Calculated properties

Crystal  Symmetry  System  Method  Ionization potential (IP) [eV]
FeNF2 (100) surface  C2/m  N-terminated, with N beneath, from the bulk band edges  HSE  6.6
CuCoF4 (110) surface  Cmmm  terminated by a half layer of Cu, with F beneath, from the bulk band edges  HSE  7.6
MgAl2O4  Cmcm  (100) surface, ending in MgAl2O4 over MgAl2O4, from the bulk band edges  HSE  7.3
M-type LuTaO4  C2/c  (110) surface, ending in LuO over O, from the bulk band edges  r²SCAN  5.9
C6H4AgN5 (021) surface  P-1  H-terminated, with AgCNH2 beneath, from the bulk band edges  r2SCAN+rVV10  5.8
Cd3ZnO4 (110) surface  Pmn21  ZnO-terminated, with CdO beneath, from the bulk band edges  r²SCAN  6.1
chalcopyrite silver aluminum ditelluride (102) surface  -  Te-terminated, with Ag2Al2Te2 beneath, from the bulk band edges  HSE  5.7
Cs4B9S9 (001) surface  P-1  Cs-terminated, with S beneath, from the bulk band edges  HSE  4.5
ThTe2I2 (001) surface  C2/m  Te-terminated, with 2 I beneath, from the bulk band edges  r2SCAN+rVV10  5.6
CaYAuTe3 (10-1) surface  P21/m  Ca-terminated, with Te beneath, from the bulk band edges  HSE  4.0
Cs2KFeF6  Fm-3m  (100) surface, ending in KFeF4 over F, from the bulk band edges  r2SCAN+U  7.0
La3MnFeS7 (10-10) surface  P63  S-terminated, with S and La beneath, from the bulk band edges  r²SCAN  5.6
Cu3NbTe3Se (10-11) surface  R3m  terminated by a half layer of Cu, with 2 Te beneath, from the bulk band edges  r2SCAN+rVV10  4.3
Ag2GeSe2S (100) surface  Cmc21  Se-terminated, with Ag beneath, from the bulk band edges  HSE  5.8
copper iron disulfide (101) surface  I-42d  Cu-terminated, with S and Cu beneath, from the bulk band edges  r²SCAN  5.8
LaCuO2 (10-10) surface  P63/mmc  CuO2-terminated, with 2 La beneath, from the bulk band edges  r²SCAN  4.9